Computed values

We ran LDA on ordered Hf0.25Zr0.75O2 (P1) (remark: doubtful: it includes the strain energy of another functional's geometry) and found that its excess enthalpy over a mechanical mixture of P21/c HfO2 and P21/c ZrO2 is 0.614 meV per atom.